| Compound | Case | Theory | Remark | Result |
|---|---|---|---|---|
| Al diffusion in the Σ9 symmetric tilt grain boundary of fcc Cu with (114) boundary plane and [1-10] tilt axis | - | PBEsol | the same calculation in r2SCAN missed its lab check; may depend on the cell's width | activation energy in the easiest direction minus the bulk value -0.37 eV; segregation-corrected activation energy difference, Qgb + E_seg − Q_bulk (easiest direction) -0.48 eV |
| Re interface diffusion at the Mo(110) ∥ TiN(111) CSL interface (Ti termination) | matched at 14:13 surface cells, rotated by 0.8°, TiN strained by 0.2% and -2.7% | r2SCAN | this method missed its lab check; an idealized interface; may depend on the cell's width | activation energy in the easiest direction minus the bulk value -0.26 eV; segregation-corrected activation energy difference, Qgb + E_seg − Q_bulk (easiest direction) -0.58 eV |
| W self-diffusion along the coincidence interface of W(001) with TiN(001) | matched at 8:9 surface cells, rotated by 45°, TiN strained by -0.2% and -0.2% | RPBE | the same calculation in r2SCAN missed its lab check; an idealized interface; may depend on the cell's width | activation energy in the easiest direction minus the bulk value -1.84 eV |
| platinum diffusion along the CSL heterointerface of Cu(111) and β-phase Si3N4(0001) | matched at 9:1 surface cells, rotated by 0°, Si3N4 strained by -0.3% and -0.3% | PBEsol | the same calculation in r2SCAN missed its lab check; an idealized interface; may depend on the cell's width | activation energy in the easiest direction minus the bulk value -0.30 eV; segregation-corrected activation energy difference, Qgb + E_seg − Q_bulk (easiest direction) -0.45 eV |